First-principles data

* monoclinic K₃AlGa₂Sb₃H₃ [Cm]: r2SCANh (remark: doubtful: it includes the strain energy of another functional's geometry) energy of mixing from KAlSbH and KGaSbH in the R3m structure 1.186 meV/atom